Computed values

* ordered Zr$_{0.5}$Ti$_{2.5}$GaO (Amm2): DFT-PBEsol lowest optical phonon frequency at Γ (imaginary shown as negative) 127.8 cm-1
* YLuTa$_2$N$_4$O$_2$ (Fmm2): DFT (r2SCAN) average electron effective mass 0.46 m₀
* Re3Ge (Pm-3n): vdW-DF (remark: without LO-TO splitting) maximum zone-center phonon frequency (no LO-TO splitting) 198 cm-1
* titanium mononitride (TiN) (P$\bar{6}$m2), constrained to the MoN lattice: MS2 electronic DOS in a window of about ±0.2 eV centered on the Fermi energy 0.409 states/eV per atom, average Fermi velocity 3.029 10⁵ m/s, spin polarization near E$_F$ 32.25 %, highest spin moment of any atom 0.509 μB
* CaO$_6$Br$_2$ (C2/c): AM05 formation energy per atom -0.74 eV/atom [experimental value: CaO6Br2 (phase not stated): formation enthalpy = -163.9 kcal/mol (298 K)]
* C$_4$H$_3$P$_3$ (Pc): DD-RSH-CAM theoretical band gap 3.67 eV
* Rb2KCu3Bi2 (R-3m), on the lattice of Rb2KCu3Sb2: hybrid DFT (HSE06) theoretical band gap 1.71 eV
* SrHOCl (P6$_3$mc), ε$_{biax}$ = +2.25% in the (11$\bar{2}$0) plane, all other strains zero: hybrid DFT (HSE06) average electron effective mass 0.42 m₀
* LaPdGaSi (Cmcm): DFT-PBEsol (remark: without LO-TO splitting) maximum zone-center phonon frequency (no LO-TO splitting) 321 cm-1
* Cs$_2$CuMnI$_5$Cl (Fmm2), parallel spin alignment: DFT (LDA) atomic volume 32.8 Å^3/atom
* Sr2AuCuP2 (P-6m2): hybrid DFT (HSE06) (remark: doubtful) theoretical direct band gap 0.314 eV
* lithium scandate (LiScO$_2$) (R$\bar{3}$m): hybrid DFT (HSE06) atomic volume 12.4 Å^3/atom